Computed values

Within PBEsol+DMFT, the (100) surface of CaMnFeGe2 (space group I-4m2) (7.7 Å film) is found to have a largest long-lived d-shell local moment in the paramagnetic state of 3.227 μB and a max. d-shell μ$_{inst}$ of 3.421 μB.
Chromium incorporated on the platinum sublattice in fluorite-type PtSn$_2$ (1 of 8 replaced) was studied in PBEsol+DMFT, where its largest long-lived d-shell local moment in the paramagnetic state equals 3.129 μB and its max. d-shell μ$_{inst}$ equals 3.418 μB.
A neutral Ru-on-P antisite in CaRuFeP2 (space group I-4m2) (25-atom cell) was studied in PBEsol+DMFT, where its largest long-lived d-shell local moment in the paramagnetic state equals 0.574 μB and its max. d-shell μ$_{inst}$ equals 1.818 μB.
Within PBEsol+DMFT, TiCu2Al (space group Fm-3m) is found to have a largest long-lived d-shell local moment in the paramagnetic state of 0.140 μB and a max. d-shell μ$_{inst}$ of 1.661 μB.
trigonal Fe5 Ge3 Mn1 (space group P$\bar{3}$1m) was studied in PBEsol+DMFT, where its largest long-lived d-shell local moment in the paramagnetic state equals 2.800 μB and its max. d-shell μ$_{inst}$ equals 3.118 μB.
Within PBEsol+DMFT, a neutral tantalum vacancy (site 2 of 2) in monoclinic C7 Hf1 Nb2 Ta4 (space group C2/m) (calculated in a cell of 28 atoms) is found to have a largest long-lived d-shell local moment in the paramagnetic state of 0.073 μB and a max. d-shell μ$_{inst}$ of 1.651 μB.
Within PBEsol+DMFT, Sr2Bi2NiTe2O12 (space group R-3) is found to have a largest long-lived d-shell local moment in the paramagnetic state of 1.863 μB and a max. d-shell μ$_{inst}$ of 1.902 μB.
Within PBEsol+DMFT, hexagonal Al1 Fe3 Y2 (space group P6$_3$/mmc) is found to have a largest long-lived d-shell local moment in the paramagnetic state of 1.204 μB and a max. d-shell μ$_{inst}$ of 2.106 μB.